Calculated properties

1. C-type lanthanum oxide, start: r²SCAN: GW (G₀W₀@r2SCAN) calculated band gap 5.48 eV; vs observed: La2O3 (C-form, Ia-3): optical gap 5.6 eV (film, onset of strong absorption, UV absorption edge)